formula; method; remark; E_seg relative to the most stable bulk Au site (negative = bound) [eV]
C diffusion along the Σ9 (221)[1-10] STGB in fcc Au; r2SCAN meta-GGA; this method missed its lab check; -0.58